WC predicts that a (001) slab of orthorhombic Ti₃CN₂ (Immm) (d_slab = 9.1 Å) has a work function of 2.77 eV.